With r2SCAN, we obtain for AgSn₂Te₃ (space group Immm, No. 71) (+2% uniaxial strain along [010]) (remark: without LO-TO splitting) a highest-frequency Γ mode without LO–TO splitting of 119 cm⁻¹.